single substitutional Mg impurity in the surface plane of Ir(111) by BEEF-vdW on rescaled rev-vdW-DF2 geometries (remark: the same calculation in rev-vdW-DF2 missed its lab check on pure metals) -> substitution energy (Mg taken from solid Mg, Ir returned to solid Ir) -1.36 eV, segregation energy (from the like site 4.4 Å deep, negative if this site is favored) -0.88 eV
substitutional Cu at the Si site 4.9 Å below the Ni/Si-terminated NiSi(111) surface, lattice constants ordered b < a < c by r2SCAN+rVV10 on rescaled rev-vdW-DF2 geometries (remark: the same calculation in rev-vdW-DF2 missed its lab check on pure metals) -> substitution energy (Cu taken from solid Cu, Si returned to solid Si) 1.28 eV
Mo(100) with one Mo atom 1.4 Å below the surface replaced by Zn by rev-vdW-DF2 (remark: this method missed its lab check on pure metals) -> substitution energy (Zn taken from solid Zn, Mo returned to solid Mo) 0.93 eV, segregation energy (from the like site 4.6 Å deep, negative if this site is favored) 0.05 eV
N substituting for one Rh atom 2.2 Å beneath the stepped Rh(211) surface, relaxed N position: off-site by rev-vdW-DF2 (remark: this method missed its lab check on pure metals; metastable, as a structure with a displaced host atom lies lower) -> substitution energy (N taken from gaseous NH3 minus 3/2 H2, Rh returned to solid Rh) 1.78 eV, segregation energy (from the like site 4.5 Å deep, negative if this site is favored) -1.76 eV
substitutional Ga on one Si site 4.4 Å below the Si-terminated (112) surface of tetragonal MoSi2 by RPBE on rescaled rev-vdW-DF2 geometries (remark: the same calculation in rev-vdW-DF2 missed its lab check on pure metals) -> substitution energy (Ga taken from gaseous GaH3 minus 3/2 H2, Si returned to solid Si) -0.48 eV
Ge in place of one Ru atom 0.3 Å below the Ru(10-11) surface by BEEF-vdW on rescaled rev-vdW-DF2 geometries (remark: the same calculation in rev-vdW-DF2 missed its lab check on pure metals) -> substitution energy (Ge taken from solid Ge, Ru returned to solid Ru) -1.34 eV, segregation energy (from the like site 4.4 Å deep, negative if this site is favored) -1.54 eV